Task: estimate the HSE06 result for CdHg₆SeTe₄S₂ (space group Cm, no. 8).
Answer: energy of formation -0.32 eV per atom

Q: What does PBEsol give for VGe2O6 (space group C2/c)?
A: The energy of formation is -1.85 eV per atom.

Task: estimate the LDA result for V₃S₄ (space group C2/m, no. 12) (remark: not the ground state; doubtful: it includes the strain energy of another functional's geometry).
Answer: energy of formation -1.28 eV per atom

Q: What does HSE06 give for SiBi₄Te₇ (space group P-3m1, no. 164) (remark: doubtful: it includes the strain energy of another functional's geometry)?
A: The energy of formation is -0.16 eV per atom.

Task: estimate the BEEF-vdW result for Pt8Pd (space group I4/mmm) (remark: doubtful: it includes the strain energy of another functional's geometry).
Answer: energy of formation 0.01 eV per atom

Q: What does PBEsol give for Sb₄In₂SeS₇Cl₂ (space group P1, no. 1)?
A: The energy of formation is -0.49 eV per atom.

Task: estimate the HSE06 result for HfAgZn (space group P-6m2, no. 187) (remark: doubtful: it includes the strain energy of another functional's geometry).
Answer: energy of formation -0.04 eV per atom

Task: estimate the r²SCAN result for ilmenite-type CaSnO₃.
Answer: energy of formation -2.52 eV per atom

Q: What does r²SCAN give for Mg2In7 (space group P-31m)?
A: The energy of formation is -0.04 eV per atom.

Q: What does PBEsol give for YCuSi (space group P-6m2, no. 187) (remark: doubtful: it relaxed to a cell whose proportions differ from the given one's by over 8%)?
A: The energy of formation is -0.70 eV per atom.

Task: estimate the r²SCAN result for Li₂CaAg₂P₂ (space group R-3m, no. 166).
Answer: energy of formation -0.70 eV per atom

Task: estimate the r²SCAN result for La5Ta2O12 (space group C2/m).
Answer: energy of formation -3.62 eV per atom